Computed values

PBE+D3(BJ) run on SrMgSi (P-6m2, No. 187), constrained to the SrAlSi lattice finished: density of states N(E) averaged over approximately E_F ± 0.2 eV = 0.399 states/eV per atom, ⟨v_F⟩ = 3.171 10⁵ m/s
DFT (PBEsol) run on NaTiSe2 (R-3m, No. 166), constrained to the NaTiS2 lattice finished: density of states N(E) averaged over approximately E_F ± 0.2 eV = 0.537 states/eV per atom, ⟨v_F⟩ = 3.563 10⁵ m/s
optB88-vdW run on perovskite Ti3AlC, under biaxial strain of -2.25% in the (001) plane finished: density of states N(E) averaged over approximately E_F ± 0.2 eV = 0.618 states/eV per atom
DFT (PBE) run on RuCuAl2 (P4/mmm, No. 123) finished: density of states N(E) averaged over approximately E_F ± 0.2 eV = 0.300 states/eV per atom, ⟨v_F⟩ = 6.565 10⁵ m/s
DFT (PBEsol) run on RuIr (P4/mmm, No. 123) finished: density of states N(E) averaged over approximately E_F ± 0.2 eV = 0.880 states/eV per atom, Hill-averaged shear modulus G_H = 246.8 GPa, Young's modulus E in the Hill approximation = 605.7 GPa, stiffness matrix element C11 = 739.9 GPa, stiffness matrix element C12 = 131.1 GPa, stiffness matrix element C13 = 242.2 GPa
DFT (r2SCAN) run on rock-salt zirconium carbide (Fm-3m, No. 225), pressure: 3 GPa finished: density of states N(E) averaged over approximately E_F ± 0.2 eV = 0.133 states/eV per atom
PBE+SOC run on rock-salt scandium monosulfide (Fm-3m, No. 225) finished: density of states N(E) averaged over approximately E_F ± 0.2 eV = 0.534 states/eV per atom, ⟨v_F⟩ = 7.199 10⁵ m/s
vdW-DF-C09 run on rhodium dioxide (P4_2/mnm, No. 136), constrained to the IrO2 lattice finished: density of states N(E) averaged over approximately E_F ± 0.2 eV = 0.637 states/eV per atom
DFT-LDA run on gold (Fm-3m, No. 225), pressure: 12 GPa finished: density of states N(E) averaged over approximately E_F ± 0.2 eV = 0.270 states/eV per atom, ⟨v_F⟩ = 13.68 10⁵ m/s
DFT (PBE) run on B1 tantalum carbide, under biaxial strain of -0.8% in the (001) plane finished: density of states N(E) averaged over approximately E_F ± 0.2 eV = 0.318 states/eV per atom, ⟨v_F⟩ = 9.508 10⁵ m/s, strain energy = 3.827 meV/atom, average in-plane normal stress (+ tensile, − compressive) = -6.498 GPa
DFT-LDA run on Zn3NSb (Pm-3m, No. 221) finished: density of states N(E) averaged over approximately E_F ± 0.2 eV = 0.259 states/eV per atom
DFT (PBE) run on lutetium (P6_3/mmc, No. 194), pressure: 0.5 GPa finished: density of states N(E) averaged over approximately E_F ± 0.2 eV = 1.695 states/eV per atom, ⟨v_F⟩ = 3.060 10⁵ m/s